formula, space group, method, remark, net magnetic moment [μB per atom]
Ti₃Te₂, "I4/mmm, No. 139", r²SCAN+rVV10, -, 0.00
Ti₂₉TaN₃₁, "P3m1, No. 156", r²SCAN, the magnetic order is undecided, 0.00
UCo2Ni3, R3m, r²SCAN, -, 0.34
MoO₃, "Pbcn, No. 60", HSEsol, -, 0.00
CsSc₂ZrTe₂, "P4/mmm, No. 123", r²SCAN, -, 0.00
Li₁₂Ag₁₂Cu₁₀Se₃I₃₂, "P2, No. 3", r²SCAN+rVV10, the magnetic order is undecided, 0.00
Co₂Ni₂N, "Pmma, No. 51", r²SCAN, the magnetic order is undecided, 0.00
In₂SnO₅, "Cmcm, No. 63", HSE06, -, 0.00
GeNb₃N₄, "P3̄m1, No. 164", r²SCAN, -, 0.00
ThRu₂P₂, "Pnma, No. 62", r²SCAN+rVV10, -, 0.00
ZnF₂, "I4̄2d, No. 122", HSE06, -, 0.00
AgInSeS, I212121, r²SCAN+rVV10, -, 0.00
Mo₄SiB₂, "Cmmm, No. 65", r²SCAN, -, 0.00
SrSmMnO₄, "I4mm, No. 107", r²SCAN+U, 4f moments left out; the magnetic order is undecided, 0.57
Yb6Cu23, Fm-3m, r²SCAN, -, 0.00
B₄AsP₃, "Pmn2₁, No. 31", r²SCAN, -, 0.00
Mo3TeS5, Cmc21, r²SCAN+rVV10, -, 0.00
Mn₃Ga₂O₈, "C2/m, No. 12", HSE06, -, 0.00
Cu₂Ni₂Mo₃O₁₂, "C2/c, No. 15", r²SCAN+U, -, 0.00
Mg₂RuBr₆, "R3̄, No. 148", r²SCAN+rVV10, -, 0.00
HfZr₂Al₁₂C₁₂, "P3̄m1, No. 164", r²SCAN, -, 0.00
TlAlO3, Pnma, r²SCAN+rVV10, -, 0.00
YNi2Zn3, P6/mmm, PBEsol, -, 0.00
EuAl₃₅ON₃₅, "P3m1, No. 156", PBE0, the magnetic order is undecided, 0.10